We ran DFT (r2SCAN) on the lanthanum germanide La2Ge5 (Cmmm) and found that its mean Bader basin volume (La) is 22.7 Å³ and its mean Bader basin volume (Ge) is 24.1 Å³.

When the ytterbium nickel boride YbNi4B (P6/mmm) is calculated with DFT (r2SCAN), the electrons per atom (filled shells, Yb 5d) is 2.3, the band centre from the Fermi level (filled shells, Yb 5d) is -3.31 eV, the electrons per atom (filled shells, Yb 4f) is 13.5, the band centre from the Fermi level (filled shells, Yb 4f) is -0.88 eV, the electrons per atom (filled shells, Ni 3d) is 8.8 and the band centre from the Fermi level (filled shells, Ni 3d) is -1.99 eV.

When the potassium neptunium tantalum oxide K2NpTa3O12 (R-3m) is calculated with r2SCAN+SOC, the valence spin splitting is 0.00 meV, the valence spin splitting coefficient α is 0.00 eV Å, the conduction spin splitting is 0.00 meV and the conduction spin splitting coefficient α is 0.00 eV Å.

When intermetallic SrLaSn2 (P4/mmm) is calculated with DFT (r2SCAN), the nearest neighbours (La–Sn) is 3.45 Å and the nearest neighbours (Sr–Sn) is 3.51 Å.

When KSbBr6 (P42/m) is calculated with r2SCAN+rVV10, the mean electron mass is 0.92 m_e.

When the magnesium platinum boride MgPt3B (C2) is calculated with DFT (r2SCAN), the absorption of a small sphere in water (400 to 700 nm) is 15 μm²/μm³ and the absorption of a small sphere in water (700 to 1350 nm) is 4.7 μm²/μm³.

We ran DFT (r2SCAN) on Ca2Au4Ga3Al (P-4m2) and found that its absorption of a small sphere in water (400 to 700 nm) is 24 μm²/μm³ and its absorption of a small sphere in water (700 to 1350 nm) is 5.0 μm²/μm³.

When La2(HPO3)3 (Pnma) is calculated with DFT (r2SCAN), the elastic constant (C44) is 11.1 GPa, the elastic constant (C55) is 40.4 GPa and the elastic constant (C66) is 28.0 GPa.

We ran r2SCAN+rVV10 on YHBr3 (P2/c) and found that its electrons per atom (filled shells, Y 4d) is 1.6, its electrons per atom (filled shells, H 1s) is 1.0, its band centre from the valence band top (filled shells, H 1s) is -3.96 eV, its electrons per atom (filled shells, Br 4p) is 5.4 and its band centre from the valence band top (filled shells, Br 4p) is -1.22 eV.

When C15H15FN4O2S2 (P-1) is calculated with r2SCAN+rVV10, the mean electron mass is 7.50 m_e.

We ran DFT (r2SCAN) on intermetallic Zr2NbSn (P4/mmm) and found that its mean Bader charge (Zr) is 0.90 e, its mean Bader charge (Nb) is -0.40 e and its mean Bader charge (Sn) is -1.40 e.

We ran r2SCAN+U+rVV10 on the rubidium copper vanadium iodide Rb2CuVI6 (C2) and found that its volume is 36 Å³/atom.

We ran hybrid DFT (HSE06) on the magnesium vanadium oxide MgV5O10 (P1) and found that its calculated least direct gap is 1.88 eV.

We ran DFT (r2SCAN) on the strontium nickel gallium germanide Sr2NiGa3Ge4 (P-4m2) and found that its volume is 20 Å³/atom.

We ran r2SCAN shifted to the HSE06 gap on the lithium yttrium scandium sulfide Li3Y2ScS6 (C2/m) and found that its refractive index at 589 nm (perpendicular to the ab plane) is 2.39, its refractive index at 589 nm (along a) is 2.52 and its refractive index at 589 nm (along b) is 2.52.

When WPt6Cu (P4/mmm) is calculated with DFT (r2SCAN), the colour CIELAB (L*) is 87, the colour CIELAB (a*) is -1, the colour CIELAB (b*) is 0.00 and the colour CIELAB (C*) is 1.